First-principles data

| formula | case | theory | energy difference ΔE with respect to the unstrained lattice [meV per atom] | mean in-plane stress σ_∥ (positive = tensile) [GPa] |
|---|---|---|---|---|
| diamond (carbon) | under biaxial strain of +1.2% in the (001) plane | vdW-DF-cx | 5.241 | 13.21 |